Simulation summary

compound & symmetry & theory & remark & ε_∞ (isotropic average) & mean long-wavelength refractive index \\
\hline
AlB2P2As & I-4m2, #119 & GGA-PBEsol & doubtful & 10.44 & 3.230 \\